Q: What does GAM give for Hg2Cd2STe3 in Pmmm?
A: The near-Fermi-level density of states (DOS, window half-width ≈ 0.2 eV) is 0.409 states/eV per atom.

Task: estimate the GGA-PBEsol result for Au2Fe3Ho in P6/mmm (on the lattice of HoFe3Cu2).
Answer: near-Fermi-level density of states (DOS, window half-width ≈ 0.2 eV) 1.909 states/eV per atom, electron spin polarization in an energy window around EF -65.92 % and largest local spin magnetic moment μ_spin 3.620 μ_B

Task: estimate the r²SCAN result for Ir8Zr in I4/mmm.
Answer: near-Fermi-level density of states (DOS, window half-width ≈ 0.2 eV) 1.090 states/eV per atom

Q: What does GGA-PBEsol give for Zr2WRu3Si3 in Amm2 (+3% biaxial strain in the (001) plane)?
A: The near-Fermi-level density of states (DOS, window half-width ≈ 0.2 eV) is 0.621 states/eV per atom, the elastic strain energy is 27.71 meV atom⁻¹ and the average of the two in-plane principal stresses (tension taken as positive) is 9.323 GPa.

Task: estimate the MS-B86bl result for Hf6P2As in P-62m.
Answer: near-Fermi-level density of states (DOS, window half-width ≈ 0.2 eV) 0.671 states/eV per atom

Q: What does GGA-PBEsol give for Ni6ZnPb in P-6m2?
A: The near-Fermi-level density of states (DOS, window half-width ≈ 0.2 eV) is 1.146 states/eV per atom, the electron spin polarization in an energy window around EF is -37.50 % and the largest local spin magnetic moment μ_spin is 0.176 μ_B.

Task: estimate the GGA-PBEsol result for TiVMo2O6 in R3 (-2% uniaxial strain along [0001]) (remark: doubtful).
Answer: near-Fermi-level density of states (DOS, window half-width ≈ 0.2 eV) 0.493 states/eV per atom, electron spin polarization in an energy window around EF -42.16 %, largest local spin magnetic moment μ_spin 1.135 μ_B, elastic strain energy 2.558 meV atom⁻¹ and tension-positive uniaxial stress -4.038 GPa

Task: estimate the GGA-PBEsol result for Bi3InTl2 in P4/mmm.
Answer: near-Fermi-level density of states (DOS, window half-width ≈ 0.2 eV) 0.452 states/eV per atom

Task: estimate the GGA-PBEsol result for LuCoNiAs2 in P4/nmm.
Answer: near-Fermi-level density of states (DOS, window half-width ≈ 0.2 eV) 0.498 states/eV per atom

Q: What does LDA give for Co2Pd2Ni in I4mm?
A: The near-Fermi-level density of states (DOS, window half-width ≈ 0.2 eV) is 1.119 states/eV per atom, the electron spin polarization in an energy window around EF is -56.48 %, the largest local spin magnetic moment μ_spin is 1.740 μ_B and the orbital moment m_orb of the most strongly magnetic element is 0.077 μ_B.

Task: estimate the vdW-DF-C09 result for LuIrAl in P-62m (-3.6% biaxial strain in the (0001) plane).
Answer: near-Fermi-level density of states (DOS, window half-width ≈ 0.2 eV) 0.788 states/eV per atom and average of the two in-plane principal stresses (tension taken as positive) -3.323 GPa

Task: estimate the r2SCAN-L result for FeCo2Pd in P4/mmm.
Answer: near-Fermi-level density of states (DOS, window half-width ≈ 0.2 eV) 0.803 states/eV per atom, avg. Fermi velocity vF 3.835 10⁵ m/s, electron spin polarization in an energy window around EF -66.02 % and largest local spin magnetic moment μ_spin 2.849 μ_B

Task: estimate the GGA-PBEsol result for HfTi4C5 in R-3m.
Answer: near-Fermi-level density of states (DOS, window half-width ≈ 0.2 eV) 0.151 states/eV per atom

Task: estimate the LDA result for tantalum phosphide (TaP) in Cmcm (+2% biaxial strain in the (001) plane).
Answer: near-Fermi-level density of states (DOS, window half-width ≈ 0.2 eV) 0.488 states/eV per atom, avg. Fermi velocity vF 4.930 10⁵ m/s, elastic strain energy 14.95 meV atom⁻¹ and average of the two in-plane principal stresses (tension taken as positive) 7.993 GPa

Task: estimate the GGA-PBEsol result for ReCoS4 in Cmmm.
Answer: near-Fermi-level density of states (DOS, window half-width ≈ 0.2 eV) 0.871 states/eV per atom

Task: estimate the r2SCAN+rVV10 result for NiIr8 in I4/mmm.
Answer: near-Fermi-level density of states (DOS, window half-width ≈ 0.2 eV) 1.042 states/eV per atom